We ran r2SCAN+rVV10 on SrPbS2 (P4/mmm) and found that its net magnetization is 0.00 Bohr magnetons per atom.
When YAl3S6 (P4/ncc) is calculated with r2SCAN, the net magnetization is 0.00 Bohr magnetons per atom.
When Y7Cu16TiO32 (P1) is calculated with r2SCAN+U (remark: the magnetic order is undecided), the net magnetization is 0.05 Bohr magnetons per atom.
When KTi2W2N5 (R-3m) is calculated with r2SCAN, the net magnetization is 0.00 Bohr magnetons per atom.
We ran r2SCANh on Lu3TaO7 (C2221) and found that its net magnetization is 0.00 Bohr magnetons per atom.
When HgTiO3 (P21/c) is calculated with r2SCAN, the net magnetization is 0.00 Bohr magnetons per atom.
We ran r2SCAN on Ag2ZnO4 (Fddd) and found that its net magnetization is 0.00 Bohr magnetons per atom.
When YBiSc2(BO3)4 (R-3) is calculated with r2SCAN, the net magnetization is 0.00 Bohr magnetons per atom.